hexagonal gallium(III) nitride, V_{Ga}, charge -1, spin 1, about Cs symmetry, nucleus: Ga with 4 N at 1.86 to 1.99 Å, 3.32 Å from the atom with the most spin, mean of 2 alike by HSE06 => quadrupole coupling eQVzz/h of ⁶⁹Ga -28.0 MHz, field-gradient asymmetry η 0.05, net spin on the atom (in its Voronoi cell) -0.001 electrons, net s spin on the atom (in its PAW sphere) -0.001 electrons, net p spin on the atom (in its PAW sphere) -0.001 electrons